Calculated properties

[r2SCAN+U] Ca1 F5 Mn1 (space group C2/c, monoclinic): largest altermagnetic splitting = 0.01 eV, mean altermagnetic splitting = 0.004 eV, lead of the best altermagnetic order over the best other = 0.0 meV per magnetic atom
[r2SCAN+rVV10] FeRhReO6 (space group P-421m): largest altermagnetic splitting = 0.28 eV, mean altermagnetic splitting = 0.050 eV, lead of the best altermagnetic order over the best other = 4.8 meV per magnetic atom
[r2SCAN+U] Cr1 F6 Mn2 (space group P4_2/mnm, tetragonal): largest altermagnetic splitting = 0.19 eV, mean altermagnetic splitting = 0.075 eV, lead of the best altermagnetic order over the best other = 4.1 meV per magnetic atom
[r2SCAN+U] Cl1 Cr1 F2 (space group I4_1/amd, tetragonal): largest altermagnetic splitting = 0.31 eV, mean altermagnetic splitting = 0.074 eV, lead of the best altermagnetic order over the best other = 9.7 meV per magnetic atom